Computed values

With HSE06, we obtain for KMnCl$_3$·2H$_2$O (No. 2) a maximum magnitude of the atomic-sphere moment μ(Mn) of 4.28 μ_B.
With r2SCAN, we obtain for Sc$_6$As$_2$P$_3$Se (No. 12) a (ρλ)_max (worst transport axis) of 38.8 ×10⁻¹⁶ Ω m².